DFT results

Calculations on a C atom (bonded to 2 H and 2 C; C-C 1.52 to 1.53 Å) of intact adsorbed BuPO3H2 on amorphous SiO2 with 4.1 F atoms/nm² (adsorbate coverage of 0.69 per nm²) with r²SCAN on r²SCAN+rVV10 geometries (remark: one small patch, and a learned potential made the glass; the surface is metastable, as it has a lower form) yield a ground-state q_Bader(C) of 0.07 e, a Bader charge of C with the core hole (hole charge included) of -1.04 e and an extra electrons in the adsorbate's Bader volumes with the core hole relative to the ground state (overestimate of charge transfer) of 0.06.